First-principles data

Task: estimate the DD-RSH-CAM result for the point defect La_W in 2H-WSe2 (remark: further charges may be stable).
Answer: acceptor ionization energy (0/-) 0.46 eV, charge-state transition level (0/-) under the CBM 1.06 eV, charge-state transition level (-/2-) referenced to the VBM 0.92 eV and charge-state transition level (-/2-) under the CBM 0.59 eV

Q: What does HSE06 give for a (01-15)-oriented surface of palmierite-type Ba3(PO4)2 (top layer 3 O, then O, from the bulk band edges)?
A: The ionization potential is 7.2 eV.